First-principles data

trigonal TaGe₂ (P3₂12), neutral V_Ta, tantalum-rich, 27 atoms/cell | PET-MAD-S 1.6 (machine-learned potential) | formation energy 2.2 eV
TiSb₂, (101) surface slab, approx. thickness 11 Å, Sn instead of the outermost Sb | DFT (LDA) | work function 4.3 eV
MgAgAs-type NiLuSb, (110) surface, 6.6-Å-thick slab | optB88-vdW (remark: doubtful: it includes the strain energy of another functional's geometry) | surface energy 1.4 J/m2
WS₂, Sb_S in a sheet, at an equibiaxial in-plane strain of -2%, 1 of every 24 replaced | DFT (PBE) | lattice constant a 3.123 Å | height between the outermost atoms 3.757 Å | mean distance from the doped site to its 3 nearest neighbours 2.801 Å | change in area per atom 0.000 %
HfSTe, neutral S_Te in a sheet, 36-atom simulation cell, biaxially strained in-plane by +2%, relative to the pure elements | MACE-MPA-0 (machine-learned potential) | formation energy -1.0 eV
ferroelectric CsH₂PO₄, Sn_P, 25% Sn doping | DFT (PBE) | net spin moment of the cell 1 μB | largest spin moment on one atom 0.167 μB
tetragonal WGeSi (I4mm) | SevenNet-l3i5 (machine-learned potential) | volume 14 Å³/atom
trigonal Al₃PAs₂ (P3m1), neutral Liᵢ, calculated in a cell of 24 atoms | DFT (PBEsol) | largest shift of a host atom 0.069 Å